First-principles data

| crystal | symmetry | method | result |
|---|---|---|---|
| HgAlGa3Sb4Te | Pm | DFT (r2SCAN) | mean bond length at the Ga site for 4-fold coordination 2.669 angstrom; mean bond length at the Al site for 4-fold coordination 2.670 angstrom |
| ordered Al1.5Ga0.5Te5 | Cm | r2SCAN+rVV10 | mean bond length at the Ga site for 4-fold coordination 2.660 angstrom; mean bond length at the Al site for 4-fold coordination 2.656 angstrom |
| ordered In0.4Al0.4Ga0.2P0.8As0.2 | Imm2 | DFT (r2SCAN) | mean bond length at the Ga site for 4-fold coordination 2.406 angstrom |
| InGa4BP6 | Cm | hybrid DFT (HSE06) | mean bond length at the Ga site for 4-fold coordination 2.364 angstrom |
| ordered In0.5Al0.25Ga0.25Se0.75Te0.25 | Pm | r2SCAN+D3(BJ) | mean bond length at the Ga site for 4-fold coordination 2.544 angstrom; mean bond length at the Al site for 4-fold coordination 2.500 angstrom |
| ordered In1.5Ga0.5B2As3Sb | P1 | DFT (r2SCAN) | mean bond length at the Ga site for 4-fold coordination 2.526 angstrom |
| ordered Al0.75Ga0.25Te0.25Se0.25S0.5 | Cm | r2SCAN+D3(BJ) | mean bond length at the Ga site for 4-fold coordination 2.534 angstrom; mean bond length at the Al site for 4-fold coordination 2.430 angstrom |
| ordered RbAl0.5Ga0.5Se1.5S0.5 | P1 | DFT (r2SCAN) | mean bond length at the Ga site for 4-fold coordination 2.385 angstrom |
| InAl3Ga2Te3Se3 | Cm | r2SCAN+D3(BJ) | mean bond length at the Ga site for 4-fold coordination 2.551 angstrom; mean bond length at the Al site for 4-fold coordination 2.549 angstrom |
| HgAl2Ga2Sb4Te | Pm | DFT (r2SCAN) | mean bond length at the Ga site for 4-fold coordination 2.672 angstrom; mean bond length at the Al site for 4-fold coordination 2.678 angstrom |